At the r2SCAN+rVV10 level, the NiGe(001)/rhombohedral Al2O3(01-12) interface shows a d_min (film–substrate) of 1.92 Å and an interface dipole barrier of 0.774 eV.

According to r2SCAN+rVV10, the TiSe2(0001)/MoSe2(0001) interface (remark: this method failed a lab check: work of separation) has an ideal work of separation (W_sep) of 0.314 J m⁻².

According to r2SCAN+rVV10, the Zr(10-10)/TaS3(10-1) interface has an ideal work of separation (W_sep) of 4.24 J m⁻², a d_min (film–substrate) of 2.50 Å and a contact potential of -1.06 eV.

At the a dielectric-dependent hybrid+SOC level, BaTiO3/LaScO3 on BaTiO3(001) (remark: this method failed a lab check: barrier for electrons) shows a conduction band offset ΔEc (positive if lower in BaTiO3) of 2.80 eV.